| compound | space group | system | theory | remark | result |
|---|---|---|---|---|---|
| delafossite CuGaO2 | R-3m | V substituting for Ga, 25% V | r²SCAN | - | photon energy at which the absorption coefficient reaches 10 μm⁻¹ 2.953 eV; reflectance at 589 nm 19.64 %; RI at 589 nm 2.585; imaginary refractive index (589 nm) 0.118; RI at 193 nm 1.922; imaginary refractive index (193 nm) 0.907 |
| intermetallic Nb₂W₅ | R-3m | - | SevenNet-0 (machine-learned potential) | without LO-TO splitting | highest Γ-point phonon frequency 203 cm-1 |